DFT results

PBEsol gives intermetallic Nb2RuCu (space group I4/mmm) an electron-phonon resistivity at 300 K of 31.0 μΩ·cm. WC gives AgCs2SbCl6 double perovskite (+3.6% biaxial strain in the (111) plane, other dimensions held) a harmonic average of the effective mass of holes over crystal directions of 0.399 m_0, a strain energy per atom of 16.70 meV atom⁻¹ and an avg. in-plane stress (+ = tension) of 2.293 GPa. SevenNet-0 (machine-learned potential) gives rock-salt TiN (-3.6% uniaxial strain along [110]) a strain energy per atom of 12.59 meV atom⁻¹ and a σ (uniaxial, tension positive) of -12.06 GPa. PBEsol gives beryllium zinc sulfide (BeZnS2) (space group P-4m2) (-2.4% uniaxial strain along [001]) a m_e* of 0.52 m_0.